First-principles data

[rev-vdW-DF2] cleavage of Si3H8* into SiH3SiH2SiH2* and H* on NiSi(111) with Ni/Si termination and 1.9 preadsorbed Cp per nm², 1.54 nm² cell (remark: getting through the layer probably has a higher barrier): Si-H distance in the transition state (breaking bond) = 2.01 Å, magnitude of the transition state's imaginary frequency (rigid slab) = 444 cm-1, net Bader charge on the adsorbate in the transition state = -0.25 e, zero-point correction to the forward barrier = -0.08 eV